DFT results

Formula	Symmetry	Case	Functional	Remark	Result
methylated amorphous SiO2 as a model for SiOCH, with 2.8 Si–CH3 nm⁻² and 1.4 OH nm⁻²	-	reaction PhPO3H2 → C6H6O3P* + H* (by O-H scission, opening one of the surface's Si-O bonds; PhPO3H2 = phenylphosphonic acid), cell footprint 1.45 nm²	optB88-vdW//r²SCAN+rVV10	not checked against measurements; one patch of a glass that a learned potential made; the slab may have a lower form	reaction energy from the separated reactants to the adsorbed products -0.76 eV
surface reaction CHOH_ads → COH_ads + H_ads on single-crystal Ir(211)	-	-	harmonic transition-state theory on optB88-vdW//rev-vdW-DF2	the same calculation in rev-vdW-DF2 missed its lab check on barriers	200 °C forward rate constant, log10(k/s⁻¹) 9.1; 300 °C forward rate constant, log10(k/s⁻¹) 9.8; 400 °C forward rate constant, log10(k/s⁻¹) 10.2; log₁₀(k_−1/s⁻¹), reverse step, per site with θ = 1 for each reacting adsorbate, T = 300 °C 4.5
Cl/Si(001)-(2×1) with rebonded SB-type steps	-	reaction PH3(g) + Cl* → PH2* + HCl(g) (exchange with a surface group; the two bonds swap partners) at a surface Si atom that is rebonded to a step, cell cross-section 4.73 nm² parallel to the surface	ωB97M-V//r²SCAN+rVV10	not checked against measurements; includes a rearrangement after desorption	energy needed to release the adsorbed product into the gas phase -0.08 eV
gas-phase reaction TaCl4(NMe2) → TaHCl4 + MeN=CH2	-	-	transition-state theory on CCSD(T)//PBE0-D3(BJ)	not checked against measurements; the saddle lies below the separated products	log10(k∞/s⁻¹) at 200 °C -7.4; log10(k∞/s⁻¹) at 300 °C -3.9; log10(k∞/s⁻¹) at 400 °C -1.4
amorphous indium gallium zinc oxide with an atomic ratio of In:Ga:Zn = 2:1:1	-	Zn atom (bonded to 5 O; 3.20 Å from the defect) at interstitial H (charge -1; as H on metal; nearest metals Zn at 1.7 Å, Zn at 1.7 Å, In at 2.5 Å, Ga at 3.0 Å and Zn at 3.2 Å)	DFT (r2SCAN)	not checked against measurements; a learned potential made the glass; usually not the lowest form at this charge; without the cell's charged background, about 0.2 eV higher per unit of positive charge; with the core hole its sign may differ	Zn 1s XPS binding energy shift (initial-state approximation) referenced to the mean of all Zn sites in the defect-free film -0.21 eV; Zn 1s BE shift (initial state only, same atom, defective minus pristine) 0.07 eV
cubic AlP	-	interstitial molybdenum	hybrid DFT (HSE06)	a lower state may be missing; this method missed its lab check on levels	full width at half maximum of the emission band at 300 K for hole capture at charge 0 0.26 eV
a free-standing (-101) film of 16 cation layers cut from monoclinic (P21/c) Hf0.5Zr0.5O2	-	Hf and Zr in alternate planes, bare	r²SCAN+rVV10	not checked against measurements	surface energy (mean of both faces) 1.7 J/m²; E − E(bulk monoclinic P21/c) 238.4 meV per cation; vacuum-level difference ΔE_vac between the two sides (absolute value) 0.00 eV
ligand-exchange pathway from TaBr5 + Si2H6 to TaHBr4 + SiH3SiH2Br in the gas phase	-	-	transition-state theory with Eckart tunneling on ωB97M-V//ωB97X-D3(BJ)	not checked against measurements	high-pressure-limit log₁₀(reaction efficiency per collision) at 100 °C -14.5; high-pressure-limit log₁₀(reaction efficiency per collision) at 200 °C -12.5; high-pressure-limit log₁₀(reaction efficiency per collision) at 300 °C -11.2; high-pressure-limit log₁₀(reaction efficiency per collision) at 400 °C -10.3
an isolated pair of neutral S and Sr atoms	-	lowest electronic state found, head-on collision, by centre-of-mass energy	scalar-relativistic CCSD(T)	not checked against measurements	turning-point distance for a collision energy of 1000 eV 0.530 angstrom; turning-point distance for a collision energy of 3000 eV 0.3541 angstrom
C	Fd-3m	interstitial Ru	DFT (r2SCAN)	this charge state isn't settled	closest ruthenium–carbon distance, charge state 0 1.80 angstrom
protonolysis reaction WO2Cl2(g) + HCOOH(g) → WO2(HCOO)Cl(g) + HCl(g)	-	-	PBE0-D3(BJ)//ωB97X-D3(BJ)	the same calculation in ωB97M-V missed its lab check on transition metals' reaction enthalpies	molar reaction enthalpy ΔrH at T = 298 K 22.4 kJ mol⁻¹
gaseous SiH2Br2	-	name: dibromosilane	binary-encounter-Bethe (BEB) theory on Hartree-Fock orbitals with an ωB97M-V threshold	not checked against measurements	peak electron-impact TICS 11.4 Å²; electron energy E_max at peak ionization cross section 62 eV
the aqueous cleavage of the Si-Si bond of Si(SiH3)F2-SiH3 (a cluster model of silicon) by HF	-	3 further explicit waters, etchant at 1 mol/L, associative path	DLPNO-CCSD(T)/CBS//B3LYP-D4 plus ωB97M-V/SMD solvation	this method missed its lab check	free energy of the pre-reaction complex with respect to the isolated reactants at 25 °C 28.0 kJ mol⁻¹; relative Gibbs energy of TS1 (Si-F bond forming and H transfer, 25 °C, separated reactants taken as zero) 31.5 kJ mol⁻¹; free energy ΔG of the reaction intermediate referenced to infinitely separated reactants (adduct, 25 °C) 27.9 kJ mol⁻¹; ΔG(25 °C) for separated reactants → TS2 (2 H transfers accompanying Si–Si cleavage) 84.6 kJ mol⁻¹; ΔGPC relative to isolated reactants (T = 25 °C) -84.2 kJ mol⁻¹
TiN(001)–amorphous HfO2–TiN(001) junction with O added at an areal density of 5.2 nm⁻²	-	Hf atom (bonded to 5 O at 2.00 to 2.14 Å and 1 F at 2.06 Å; bonded to the added F; 3.1 Å into the amorphous HfO2 from the electrode's outer plane) at interstitial F (2.5 Å into the amorphous HfO2 from the electrode's outer plane) in a stack	r²SCAN ΔSCF	atoms' shifts narrowly missed their lab check; one small model of the interface; the stack has a lower, rebuilt form; includes a wider rearrangement of the stack; atoms move off their sites; the frozen core made Hf's shifts 21% too large in test molecules	Hf 4f binding energy shift with respect to the same atom without the defect -0.24 eV
hydroxylated α-Al2O3(0001), with 15.3 bridging OH per nm²	-	band of the Al-O stretch of OH bonded to two Al (mixed with the motion of the slab's own bonds; one mode per cell) at the reacting site after the step O-HfCl3* + H2O → O-HfCl2(OH)* + HCl (earlier: HfCl4 binds at O-H and loses Cl as HCl), 1.4 nm² cell	rev-vdW-DF2	the product may have lower forms	mean internuclear distance r of the bonds taking part in the stretch 1.811 angstrom
AlN(10-10) passivated with one NH2 group on every outermost Al and one H atom on every outermost N	-	band of the symmetric N-H stretch of weakly hydrogen-bonded NH2 bonded to Al (one mode per cell) at the reacting site after the step N-H* + Hf(NMe2)4 → N-Hf(NMe2)3* + HNMe2, cell covering 0.9 square nanometres	rev-vdW-DF2	not checked against measurements; the product may have lower forms	IIR per cell (E ⊥ surface) 4.5 km/mol